According to CCSD(T)//ωB97X-D3(BJ), the gas-phase reaction GeCl₄ + (CH₃)₂NNH₂ → GeCl₃NHN(CH₃)₂ + HCl has a ΔHr(T = 298 K) of 23.4 kJ mol⁻¹.